First-principles data

DFT (LDA) predicts that RbBaP (space group F-43m) has a cell volume per atom of 36.4 A^3/atom.
DFT-PBEsol predicts that Rb2LuScS4 (space group P-3m1) has a θ_D from elastic constants of 301.7 K.
DFT-PBEsol predicts that Sr2BiSbO6 (space group R-3) (at 4 GPa) has a cell volume per atom of 14.3 A^3/atom.
DFT-r2SCAN predicts that Cu2GeS3 (space group Imm2) has a crystal density of 4.474 g/cm^3, a nearest-neighbor distance averaged over all atoms of 2.247 Å, a unit cell dimension a of 3.749 Å, a unit-cell parameter b of 11.10 Å, a cell parameter along the c axis of 5.276 Å and a smallest separation between any copper atom and another atom of 2.273 Å. Experimentally, Cu2GeS3 (tetragonal) has a density of 4.43 g/cm³ (300 K, low-temperature allotrope).